Calculated properties

DD-RSH-CAM run on ordered Ga0.5Al0.5Sb [P-4m2, no. 115], Ba incorporated on the Ga sublattice (BaGa), an ordered alloy (remark: this charge state isn't settled) finished: dNN(Ba–Sb) at q = +1 = 3.15 angstrom, barium displacement from the lattice site in the +1 charge state = 1.29 angstrom